First-principles data

BaIr4In6 (I-42m), (001) surface, 9.9 Å film | r²SCAN | average DOS within approximately ±0.2 eV of the Fermi level: 0.644 states/eV per atom
ordered PtS0.5SeTe0.5 (P21), substitutional P on the Se site (next to 2 Pt and 1 Te), doped with 6.25% phosphorus | r2SCAN+rVV10 | total spin magnetic moment of the cell: 1 Bohr magnetons | maximum local spin moment: 0.227 Bohr magnetons
SrO2 (Cmcm), Mg substituting for Sr, 25% Mg | rSCAN | calculated width of the largest electronic gap close to EF: 3.307 eV | calculated energy separation between the highest filled and lowest empty states: 3.307 eV
M'-YTaO4 (P2/c), substitutional Fe on the Ta site, 1 out of 4 | PBEsol | substitutional energy: 7.26 eV
LaAuIn (Pnma), (010) face, film thickness 9.6 Å | PBEsol | average DOS within approximately ±0.2 eV of the Fermi level: 0.581 states/eV per atom
Ba6PtAu2Zn (R3), neutral Pt interstitial, 30-atom cell | HSE03 | average DOS within approximately ±0.4 eV of the Fermi level: 0.649 states/eV per atom
NbRu5NiAl5 (I-4m2), neutral Al monovacancy (site 2 of 3), supercell of 24 atoms | MS0 | average DOS within approximately ±0.4 eV of the Fermi level: 0.544 states/eV per atom
ceria (CeO2) (Fm-3m), neutral Ce monovacancy, supercell of 48 atoms | HSE06 | calculated width of the largest electronic gap close to EF: 1.892 eV | calculated energy separation between the highest filled and lowest empty states: 0.403 eV | total spin magnetic moment of the cell: 4 Bohr magnetons | maximum local spin moment: 0.478 Bohr magnetons; vs observed: undoped CeO2 (Fm-3m): band gap 3.2 eV (bulk)